decomposition of adsorbed cyclic CH(SiH3)CHCHCHCH to adsorbed cyclopentadienyl and adsorbed SiH3 on the silicon-terminated (011) surface of RhSi in the MnP structure (axes ordered b < a < c)
functional: harmonic transition-state theory on RPBE//rev-vdW-DF2
remark: a pose with a barely broken bond is lower; it probably has a faster way to split; only an estimate, as no saddle converged
log10 of the forward rate constant in s⁻¹ (200 °C): 9.4
log10 of the forward rate constant in s⁻¹ (300 °C): 10.2
log10 of the forward rate constant in s⁻¹ (400 °C): 10.7

chd adsorbed on Ru(0001) precovered with 1.9 C6H6 per nm², 1.59 nm² cell, chd: 1,3-cyclohexadiene
functional: rev-vdW-DF2
remark: this method missed its lab check on clean surfaces; the clean surface's cell may differ in width
change in adsorption energy from the clean surface (positive if weaker): 0.68 eV

single silver atom on free-standing graphene with a C monovacancy under a 6% biaxial tensile strain, at its adsorption site
functional: r2SCAN+rVV10
remark: this method missed its lab check
distance from the sheet's mid-plane: 1.21 Å

added Co atom in a-SiCN:H (H content 39 at.%), charge state 0, ground-state site in each structural model, averaged over models
functional: DFT (r2SCAN)
remark: not checked against measurements; the glass is a bond-switching model
solution energy (against bulk Co): 1.95 eV
solution energy (against a free Co atom): -2.67 eV

4H-silicon carbide, Ir_i, total magnetic moment 1 μB for q = 0 and 0 μB for q = -1
functional: hybrid DFT (HSE06)
transition level above valence band (0/-1): 1.98 eV
transition level below conduction band (0/-1): 1.16 eV

w-AlN:Nd with Nd at 25% of cation sites, fully relaxed, single Al36Nd12N48 SQS
functional: r2SCAN+rVV10
mean Born effective charge of Al (perpendicular to c): 2.64 e
mean Born effective charge of Al (along c): 2.72 e
mean Born effective charge of Nd (perpendicular to c): 3.47 e
mean Born effective charge of Nd (along c): 3.61 e
mean Born effective charge of N (perpendicular to c): -2.85 e
mean Born effective charge of N (along c): -2.95 e

otherwise hydrogen-covered, 2×1-reconstructed (001) surface of silicon, reaction Si2Cl6(g) → Si2Cl5* + Cl* (dissociative adsorption) at the two atoms of one dimer (bare Si and bare Si), in-plane supercell area of 2.36 nm²
functional: transition-state theory on r2SCAN+rVV10
remark: this method missed its lab check on barriers
log10 of the rate constant of crossing the barrier in s⁻¹ (from the adsorbed state, 800 °C): 10.9
log10 of the rate constant of crossing the barrier in s⁻¹ (from the adsorbed state, 1000 °C): 11.0

alpha-GeTe (R3m), Ga on Ge's site
functional: r2SCAN+rVV10 with HSE06 band edges + a hydrogenic model with r2SCAN's band mass
remark: spin-orbit coupling matters here, and is left out; this method missed its lab check
transition level above valence band (0/-1): 0.00 eV
transition level below conduction band (0/-1): 0.72 eV